Within r²SCAN, monoclinic KLiMoO$_{4}$ (potassium lithium molybdate) in Cc is found to have a net spin moment of 0.00 μB/atom. Within a learned potential, on a structure that the potential relaxed and DFT didn't, rhombohedral Ir$_{9}$Ni$_{8}$Y$_{2}$ in R$\bar{3}$m is found to have a mean atomic volume of the structure optimised with a machine-learned potential and not with DFT of 14.49 A^3/atom, a ΔE$_{f}$ with both energy and relaxation from an ML potential instead of DFT of -0.198 eV/atom and an energy relative to competing phases from a machine-learning potential, on a geometry optimized with the potential but not with DFT of 98 meV atom⁻¹.